DFT results

formula & case & functional & remark & result \\
\hline
isolated slab with 2 metal-atom layers built from bulk ferroelectric Pca21 ZrO$_{2}$ in the (111) orientation & polar c axis, coverage of 4 H$_{2}$O per 46 Å² on each face & r2SCAN+rVV10 & not checked against measurements; includes the effect of the field from its faces' net charge & surface excess energy per unit area relative to the parent crystal and gaseous H$_{2}$O at 0 K, averaged over both sides -0.277 J m⁻²; energy with respect to the bulk monoclinic (P21/c) phase and isolated H$_{2}$O at 0 K -163.3 meV per cation \\
a free-standing (001) film of 6 cation layers cut from polar orthorhombic (Pca21) HfO2 & polar axis c, with 1 NH3 taken up on each face per 26 Å² cell, faces named by its polarization as cut & r2SCAN+rVV10 & not checked against measurements; the film left that phase as it relaxed, and what it became depends on the search & surface excess energy per unit area relative to the parent crystal and gaseous NH$_{3}$ at 0 K, averaged over both sides 1.168 J m⁻²; energy with respect to the bulk monoclinic (P21/c) phase and isolated NH$_{3}$ at 0 K 363.1 meV per cation \\
isolated slab with 5 metal-atom layers built from bulk ferroelectric Pca21 Hf$_{0.5}$Zr$_{0.5}$O$_{2}$ in the (111) orientation & polarization along the c axis, alternating Hf/Zr layers, coverage of 3 H$_{2}$O per 45 Å² on each surface & one-shot HSE06 on r2SCAN+rVV10 orbitals and geometries & not checked against measurements; includes the effect of the field from its faces' net charge & surface excess energy per unit area relative to the parent crystal and gaseous H$_{2}$O at 0 K, averaged over both sides 0.106 J m⁻²; energy with respect to the bulk monoclinic (P21/c) phase and isolated H$_{2}$O at 0 K 96.2 meV per cation \\